Calculated properties

One impact of a neutral 25 eV N atom on single MoS₂ sheet (at normal incidence, lateral offsets 1.44 Å and 1.89 Å from two S atoms at the top, surface at 0 K) was studied in PBEsol molecular dynamics (remark: not checked against measurements; one trajectory, not a mean), where its N_broken (slab bonds, final) equals 0.00.

One impact of a neutral 25 eV H atom on monolayer of WSe2 (incident along the normal, aimed at a point 0.1 Å from the highest W atom, on a line that passes 1.84 Å from Se at the top and 1.87 Å from Se at the top, slab at 0 K) was studied in r2SCAN molecular dynamics (remark: not checked against measurements; one trajectory, not a mean), where its N_broken (slab bonds, final) equals 0.00.

Within r2SCAN molecular dynamics, one impact of a neutral 25 eV Kr atom on adsorbate-free W(110) (normal impact on a slab at 0 K, aimed 0.1 Å away from the topmost W, with a top W atom 0.10 Å off the incident axis and another W, 2.1 Å deep, 1.48 Å off it) (remark: not checked against measurements; one trajectory, not a mean) is found to have a N_broken (slab bonds, final) of 0.00.

One impact of a neutral 15 eV Ar atom on Si(100)-(2×1), with one H on each dimer atom (incident along the normal, on a line that passes 1.92 Å from Si 1.2 Å below the top and 0.14 Å from Si 2.5 Å below the top, slab at 0 K) was studied in r2SCAN molecular dynamics (remark: not checked against measurements; one trajectory, not a mean), where its N_broken (slab bonds, final) equals 0.00.